DFT results

| compound | space group | functional | result |
|---|---|---|---|
| cubic AuGeLaSr | F$\bar{4}$3m | BEEF-vdW | computed band gap 0.00 eV |
| MnAl6 | Cmcm | PET-OMat-S (machine-learned potential) | volume 15.3 Å³ per atom |